Computed values

We ran transition-state theory on rev-vdW-DF2//r²SCAN+rVV10 on the reaction O-H* + Hf(NMe2)4 → O-Hf(NMe2)3* + HNMe2 (Hf(NMe2)4 = tetrakis(dimethylamido)hafnium) at a full inhibitor layer of 1-octanethiol (bound by OctSH + OH* → C8H17S* + H2O; 4.2 per nm²), less one molecule per cell, on amorphous HfO2 with 6.7 OH per nm² (1.19 nm² cell, gas at 10 Pa) (remark: not checked against measurements; a surface atom is drawn up, over an unknown barrier; an unconfirmed saddle; one patch of a glass that a learned potential made; the separated products may be too high; with estimated vibrations) and found that its log10 of the net rate per site in s⁻¹ at 150 °C, ignoring competing reactions is -19.0, its log10 of the net rate per site in s⁻¹ at 250 °C, ignoring competing reactions is -16.4 and its log10 of the net rate per site in s⁻¹ at 350 °C, ignoring competing reactions is -14.6.